Computed values

Crystal	Symmetry	System	Theory	Lattice constant a [Å]	Lattice constant c [Å]	Density [g/cm³]	Mean distance to the nearest neighbour [Å]	Shortest distance from Ta to its first shell of neighbours [Å]	Longest distance from Ta to its first shell of neighbours [Å]
Li2TaNbO6	R-3	at 4 GPa	PBEsol	5.116	13.64	6.183	1.957	1.975	1.975